GaAl5Sb6 (space group P3m1), neutral antimony self-interstitial, 36-atom supercell, referenced to the pure elements | PBE+D3 (remark: doubtful: it includes the strain energy of another functional's geometry) | defect formation energy 3.31 eV
ordered TiPtGe0.75Si0.25 (space group Amm2), neutral germanium-site vacancy (site 2 of 2), 24-atom supercell, referenced to the pure elements | PET-OMat-S (machine-learned potential) | defect formation energy 3.46 eV
MoSeTe (space group P63mc), neutral selenium self-interstitial, 24-atom supercell, referenced to the pure elements | r2SCAN+rVV10 (remark: doubtful: it includes the strain energy of another functional's geometry) | defect formation energy 3.54 eV
ordered Sb2Se0.5Te2.5 (space group P-1), neutral selenium on the tellurium site (site 1 of 3), 30-atom supercell, referenced to the pure elements | DFT-PBEsol | defect formation energy -0.13 eV
wurtzite aluminium phosphide (space group P63mc), neutral aluminum-site vacancy, 36-site supercell, μ_Al at the Al-rich limit | PET-OMat-S (machine-learned potential) | defect formation energy 5.25 eV
ordered Sn0.125Si0.875C (space group Cm), neutral carbon-site vacancy (site 8 of 8), 32-atom supercell, referenced to the pure elements | TPSS (remark: doubtful: it includes the strain energy of another functional's geometry) | defect formation energy 2.50 eV
Li3Ag (space group Fm-3m), neutral lithium on the silver site, 32-site supercell, μ_Li at the Li-rich limit | LAK (remark: doubtful: it includes the strain energy of another functional's geometry) | defect formation energy 0.26 eV
ordered Ga0.5Al0.5As0.75Sb0.25 (space group R3m), neutral gallium-site vacancy (next to 4 As), 32-atom supercell, referenced to the pure elements | WC (remark: doubtful: it includes the strain energy of another functional's geometry) | defect formation energy 2.77 eV
LaAlSi (space group I41md), neutral aluminum-site vacancy, 30-atom supercell, referenced to the pure elements | TPSS (remark: doubtful: it includes the strain energy of another functional's geometry) | defect formation energy 1.27 eV
YScSi2O7 (space group C2/m), neutral oxygen-site vacancy (site 5 of 5), 44-atom supercell, referenced to the pure elements | DFT-PBE (remark: doubtful: it includes the strain energy of another functional's geometry) | defect formation energy 5.57 eV
HfZrCN (space group P4/mmm), neutral nitrogen-site vacancy, 32-atom supercell, referenced to the pure elements | DFT-PBE | defect formation energy 3.55 eV
ordered In0.5Ga0.25Al0.25Sb (space group P-4m2), neutral antimony on the gallium site, 32-atom supercell, referenced to the pure elements | DFT-PBEsol (remark: doubtful) | defect formation energy 1.26 eV
molybdenum diselenide, neutral selenium-site vacancy in a sheet, 36-site supercell, μ_Se at the Se-rich limit | MACE-MPA-0+D3(BJ) (machine-learned potential) | defect formation energy 2.67 eV
ordered Sn0.5Ge0.5S2 (space group P3m1), neutral tin on the germanium site, 24-atom supercell, referenced to the pure elements | DFT (LDA) (remark: doubtful: it includes the strain energy of another functional's geometry) | defect formation energy -0.56 eV
hcp elemental silver, neutral monovacancy, 36-atom supercell, referenced to the pure elements | DFT-PBEsol | defect formation energy 1.02 eV [expt.: Ag (Fm-3m): vacancy formation energy 1.09 eV (single vacancy, bulk and X-ray expansion)]
InGa3Al2P6 (space group Pmm2), neutral phosphorus-site vacancy (site 3 of 4), 24-atom supercell, referenced to the pure elements | PET-OMat-S (machine-learned potential) | defect formation energy 3.39 eV